DFT results

Within transition-state theory on rev-vdW-DF2//r2SCAN+rVV10, the reaction AlHMe2 → AlHMe* + Me* (AlHMe2 = hydridodimethylaluminium) at a full inhibitor layer of butanethiol (bound by BuSH → C4H9S* + ½ H2; 6.1 per nm²) on clean Cu(111) surface (A = 1.48 nm², P = 10 Pa) (remark: not checked against measurements; from a constrained structure, not a true saddle; the inhibitors move aside, over an unknown barrier; the top may be a constrained point on the way into the layer; with estimated vibrations) is found to have a base-10 logarithm of the unimolecular rate constant from the adsorbed state in s⁻¹ at 250 °C of -7.3.